We ran rev-vdW-DF2//r2SCAN+rVV10 on the reaction Mo(cht)(CO)3 → Mo(cht)(CO)2* + CO (Mo(cht)(CO)3 = tricarbonyl(cycloheptatriene)molybdenum) at a full inhibitor layer of butylphosphonic acid (bound by BuPO3H2 + OH* → PC4H10O3* + H2O; 5.4 per nm²) on amorphous Al2O3 with 7.2 OH per nm² (1.11 nm² cell) (remark: not checked against measurements; from a constrained structure, not a true saddle; one patch of a glass that a learned potential made; the reference layer relaxed to a lower form; the slab has a lower form) and found that its TS energy relative to separated reactants is 13.35 eV, its activation energy from the adsorbed state is 14.00 eV and its ETS(inhibited) − ETS(uninhibited), each at its best site is 12.92 eV.

When the reaction Ru(tmm)(CO)3 → C7H5O3Ru* + H* (by C-H scission; Ru(tmm)(CO)3 = tricarbonyl(trimethylenemethane)ruthenium) at a full inhibitor layer of iodoethane (bound by EtI → C2H4* + I* + ½ H2; 2.5 per nm²) on clean ruthenium (0001) surface (surface cell area 1.57 nm²) is calculated with rev-vdW-DF2//r2SCAN+rVV10 (remark: not checked against measurements; an unconfirmed saddle), the TS energy relative to separated reactants is 0.79 eV, the activation energy from the adsorbed state is 1.33 eV and the ETS(inhibited) − ETS(uninhibited), each at its best site is 3.83 eV.

We ran ωB97M-V//r2SCAN+rVV10 on the reaction [C2H3O2]* + Ru(cymene)(chd) → [C2H3O2]Ru(cymene)* + chd (Ru(cymene)(chd) = (1,3-cyclohexadiene)(p-cymene)ruthenium) at a full inhibitor layer of acetic acid (bound by AcOH + OH* → C2H3O2* + H2O; 3.4 per nm²), less one molecule per cell, on amorphous SiO₂ film surface with an areal OH density of 4.1/nm² (surface cell area 1.45 nm²) (remark: not checked against measurements; from a constrained structure, not a true saddle; one patch of a glass that a learned potential made; the slab has a lower form; the true top may be higher) and found that its TS energy relative to separated reactants is 2.47 eV and its activation energy from the adsorbed state is 3.50 eV.

When the reaction Si2Cl6 → Si2Cl5* + Cl* at a full inhibitor layer of (dimethylamino)trimethylsilane (bound by SiMe3(NMe2) → SiC5H14N* + ½ H2; 2.0 per nm²) on clean tungsten (110) surface (surface cell area 1.48 nm²) is calculated with rev-vdW-DF2//r2SCAN+rVV10 (remark: not checked against measurements; from a constrained structure, not a true saddle; the inhibitors move aside, over an unknown barrier; the top may be a constrained point on the way into the layer), the TS energy relative to separated reactants is 0.84 eV and the ETS(inhibited) − ETS(uninhibited), each at its best site is 1.38 eV.

We ran r2SCAN+rVV10 on the reaction Ru(tmm)(CO)3 → C7H5O3Ru* + H* (by C-H scission; Ru(tmm)(CO)3 = tricarbonyl(trimethylenemethane)ruthenium) at a full inhibitor layer of aniline (bound by aniline → aniline*; 1.8 per nm²) on bare Pt(111) (1.67 nm² cell) (remark: not checked against measurements; the inhibitors move aside, over an unknown barrier; the top may be a constrained point on the way into the layer) and found that its TS energy relative to separated reactants is -0.19 eV and its ETS(inhibited) − ETS(uninhibited), each at its best site is 2.84 eV.

We ran r2SCAN on r2SCAN+rVV10 geometries on the reaction Si-O + HCl → Si-Cl + H-O of one molecule with one Si-O bond in amorphous Si₂N₂O network (single typical site: bond length 1.64 Å, Si under attack with 1 O and 3 N neighbors, departing O with 2 Si neighbors and a bond angle of 126°) (remark: barely checked against measurements; a learned potential made the glass; probably about 0.2 eV too low, to judge by coupled cluster on molecules) and found that its transition state energy ETS (referenced to the free gas and pristine glass) is 3.32 eV and its ETS − E(lowest state of the molecule beside the bond) is 3.01 eV.

When the reaction [C5H7O2]* + Hf(NO3)4 → NO3* + [C5H7O2]Hf(NO3)3 at a full inhibitor layer of acetylacetone (enol) (bound by Hacac + NH2* → C5H7O2* + NH3; 3.4 per nm²), less one molecule per cell, on a-Si₃N₄ with 4.3 NH₂/nm² and 4.3 NH/nm² (surface cell area 1.16 nm²) is calculated with rev-vdW-DF2//r2SCAN+rVV10 (remark: not checked against measurements; from a constrained structure, not a true saddle; its edge-sharing tetrahedra may be unusually reactive; one patch of a glass that a learned potential made; the slab has a lower form), the TS energy relative to separated reactants is 1.31 eV and the activation energy from the adsorbed state is 2.82 eV.

When the reaction Zr-O + H2 → Zr-H + H-O of one molecule with one Zr-O bond in amorphous ZrO₂ network (one bond selected for low ETS, r = 2.07 Å, CN(attacked Zr) = 6 O, CN(leaving O) = 3 Zr, θ(Zr–O–Zr) = 126° and 129° relative to the bond) is calculated with r2SCAN on r2SCAN+rVV10 geometries (remark: barely checked against measurements; a learned potential made the glass; other bonds change too; probably about 0.2 eV too low, to judge by coupled cluster on molecules; the search is unsure in glasses with a metal; the attacked bond doesn't fully break; a higher saddle may lie on the way), the transition state energy ETS (referenced to the free gas and pristine glass) is 0.99 eV and the ETS − E(lowest state of the molecule beside the bond) is 0.38 eV.

When the reaction [C6H13S]* + Ru(tmm)(CO)3 → [C6H13S]Ru(tmm)(CO)2* + CO (Ru(tmm)(CO)3 = tricarbonyl(trimethylenemethane)ruthenium) at a full inhibitor layer of hexanethiol (bound by HexSH → C6H13S* + ½ H2; 6.1 per nm²) on clean copper (111) surface (surface cell area 1.48 nm²) is calculated with optB88-vdW//r2SCAN+rVV10 (remark: not checked against measurements; a structure isn't fully relaxed; from a constrained structure, not a true saddle; its electronic state is in doubt), the TS energy relative to separated reactants is 9.37 eV and the activation energy from the adsorbed state is 9.74 eV.

We ran rev-vdW-DF2//r2SCAN+rVV10 on the reaction ZnEt2 → C4H9Zn* + H* (by C-H scission; ZnEt2 = diethylzinc) at a full inhibitor layer of (dimethylamino)trimethylsilane (bound by SiMe3(NMe2) → SiC5H14N* + ½ H2; 2.0 per nm²) on clean molybdenum (110) surface (surface cell area 1.54 nm²) (remark: not checked against measurements; an unconfirmed saddle; the inhibitors move aside, over an unknown barrier) and found that its TS energy relative to separated reactants is -0.35 eV, its activation energy from the adsorbed state is 0.57 eV and its ETS(inhibited) − ETS(uninhibited), each at its best site is 1.07 eV.

We ran PBE0-D3(BJ) on r2SCAN+rVV10 geometries on the reaction Si-CH3 + HCl → Si-Cl + CH4 of one molecule with one Si-CH3 bond in organosilicate glass (SiCOH) with CH3/Si = 2/3 (Si₂₇C₁₈O₄₅H₅₄ model) (one bond chosen as representative, 1.85 Å long, coordination 3 O + 1 C at the attacked Si and 3 H + 1 Si at the leaving C, angles to the bond at that C 108°, 112°, 113°) (remark: barely checked against measurements; the glass is a bond-switching model; probably about 0.2 eV too low, to judge by coupled cluster on molecules) and found that its transition state energy ETS (referenced to the free gas and pristine glass) is 1.70 eV and its ETS − E(lowest state of the molecule beside the bond) is 2.08 eV.

When the reaction O-H* + HfCl4 → O-HfCl3* + HCl at a full inhibitor layer of trimethoxy(propyl)silane (bound by Si(nPr)(OMe)3 + H* → SiC5H13O2* + CH4O; 1.6 per nm²) on amorphous Ta2O5 with 4.7 OH per nm² (1.27 nm² cell) is calculated with HSE06-D3(BJ)//r2SCAN+rVV10 (remark: not checked against measurements; one patch of a glass that a learned potential made; the slab has a lower form), the TS energy relative to separated reactants is -0.85 eV, the activation energy from the adsorbed state is 0.78 eV, the ETS(inhibited) − ETS(uninhibited), each at its best site is 0.71 eV, the adsorbed-product state energy with respect to the isolated reactants is -1.24 eV and the E(separated products) − E(separated reactants) is -0.85 eV.